DFT results

formula, case, theory, result
gaseous SbCl5⁻, "doublet, anion of: antimony pentachloride", ωB97X-D3(BJ), min. Sb-Cl distance (centre to ligand) 2.324 Å; longest Sb(center)–Cl(ligand) distance 2.450 Å; smallest Cl–Sb–Cl valence angle 89 deg; maximum bond angle θ(Cl-Sb-Cl) 171 deg
gaseous SbCl2I⁻, "doublet, anion of: dichloroiodoantimony", ωB97X-D3(BJ), min. Sb-Cl distance (centre to ligand) 2.364 Å; longest Sb(center)–Cl(ligand) distance 2.551 Å; Sb-I internuclear distance 2.952 Å; Cl-Sb-Cl bond angle 90 deg; smallest Cl–Sb–I bond angle 91 deg; widest Cl–Sb–I angle 178 deg